Compound  System  Functional  Remark  Result
the gas-phase reaction Si(CH3)2(N(CH3)2)2 + Si(O)(OSiH3)3 → Si(CH3)2(N(CH3)2)(N(CH2)(CH3)) + Si(OH)(OSiH3)3  second reactant: a molecular model of a non-bridging oxygen, which is an Si-O radical; surface modeled: silica  collision theory for hard spheres 5 Å across  not checked against measurements; no saddle was found, and the real rate may be far lower  base-10 logarithm of an upper limit to the limiting high-pressure rate constant k∞ in cm³ molecule⁻¹ s⁻¹ at 100 °C -9.6; base-10 logarithm of an upper limit to the limiting high-pressure rate constant k∞ in cm³ molecule⁻¹ s⁻¹ at 200 °C -9.6; base-10 logarithm of an upper limit to the limiting high-pressure rate constant k∞ in cm³ molecule⁻¹ s⁻¹ at 300 °C -9.5; base-10 logarithm of an upper limit to the limiting high-pressure rate constant k∞ in cm³ molecule⁻¹ s⁻¹ at 400 °C -9.5
fluorinated (110) facet of rutile-phase TiO2 bearing 5.2 terminally bonded and 5.2 bridge-bonded fluorine atoms per nm²  etch step *TiF2 + HF(g) → *TiF2-F + H (on 1 O) (HF splitting its H-F bond), at a site where one Ti atom starts bonded to O at 1.86, O at 1.90, O at 1.90, O at 2.02, F at 1.97, F at 1.97 Å, 1.15 nm² cell  r²SCAN+rVV10  not checked against measurements; other bonds change too; sensitive to the slab's thickness; the surface is metastable, as it has a lower form  reaction energy of the same dissociation from separated reactants to the lowest-energy product found (bonding may differ from the equation) -1.06 eV
polar orthorhombic (Pca21) ZrO2 with Gd on 12.5% of the cation sites and Ta on 12.5% of the cation sites  stress-free, one quasi-random Zr24Gd4Ta4O64 cell, uniform polarization reversal through the tetragonal structure  PBEsol  not checked against measurements  polarization switching barrier 27.4 meV per formula unit; ΔE(reversed − initial), same dopant site occupancy -2.4 meV per formula unit; spontaneous polarization Ps (half the switched charge along c) 52.7 μC cm⁻²
fluorinated (10-10)-oriented wurtzite ZnO, fluorine areal density 11.9×10¹⁴ cm⁻²  ligand transfer F* + AlCl(CH3)2 → Cl* + AlF(CH3)2, which hands Cl to a top Zn atom (originally bonded to 4 F and 1 O), 1.34 nm² cell  r²SCAN+rVV10  the surface is metastable, as it has a lower form  Cl-Zn separation at the saddle point (bond formed in the reaction) 2.33 Å; Al-F separation at the saddle point (bond formed in the reaction) 1.73 Å; interatomic Al-Cl distance in the activated complex (bond cleaved by the reaction) 2.86 Å; interatomic F-Zn distance in the activated complex (bond cleaved by the reaction) 2.22 Å; lower bound for the TS imaginary mode (magnitude) 54 cm^-1